Computed values

ordered Hg0.5Zn0.5Se0.5S0.5 (space group R3m), 1 + 1 superlattice
functional: PBE0
calculated band gap E_g: 1.10 eV

BiSbSe3, 2D sheet, two layers, parallel, Se over a deeper Se
functional: LDA
calculated band gap E_g: 0.29 eV

NiPtPd2Si4 (space group P-1), 2 + 2 superlattice
functional: PBEsol
calculated band gap E_g: 0.00 eV

CdSnRb2I6 (space group P4/m)
functional: PBE0
calculated band gap E_g: 2.24 eV

zirconium(IV) sulfide (ZrS2), 2D sheet
functional: PBE+D3(BJ)
calculated band gap E_g: 1.09 eV

BiSbSeTe2, sheet, two layers, parallel, Te over Se
functional: HSE06
calculated band gap E_g: 0.68 eV

InGaS2, sheet, two layers, parallel, S over a hollow
functional: PBE+D3(BJ)
calculated band gap E_g: 1.48 eV

WSeTe, 2D sheet, two layers, turned 180°, Te over W
functional: HSE06
calculated band gap E_g: 1.24 eV